BaS2 (C2/c) was studied in r²SCAN, where its mass per unit volume equals 3.74 g/cm3, its decomposition energy ΔEd (compound minus competing phases) equals -8 meV atom⁻¹ and its cohesive energy of the solid equals 4.32 eV per atom. Experiment gives it a density of 3.84 g/cm³ (YbS2 type, single crystal, X-ray density, X-ray diffraction). Sn2Te3 (R-3m) was studied in r²SCAN+rVV10, where its mass per unit volume equals 6.47 g/cm3, its decomposition energy ΔEd (compound minus competing phases) equals -1 meV atom⁻¹, its cohesive energy of the solid equals 3.09 eV per atom and its density of states at the Fermi level equals 0.45 per eV per atom.